Crystal	Theory	Remark	Result
one Se atom on free-standing 1H-MoS$_{2}$ monolayer containing one O_S substitution in the upper S sublayer	RPBE-D3(0) on r²SCAN+rVV10 geometries	r2SCAN+rVV10 missed the one such barrier measured; bonds of the sheet break open; new bonds form within the sheet; the atom probably desorbs more easily than it passes; partly strain, at r2SCAN+rVV10's lattice constant	top-to-bottom penetration barrier from the landing site 7.43 eV; bottom-to-top penetration barrier from the landing site 7.42 eV
isolated Cd atom on defective free-standing ML 1T-TiS$_{2}$ (one V_S, upper S sublayer)	rev-vdW-DF2 on r²SCAN+rVV10 geometries	not checked against measurements	activation energy for passing through the sheet from above, starting from the landing site 2.22 eV; activation energy for passing through the sheet from below, starting from the landing site 1.44 eV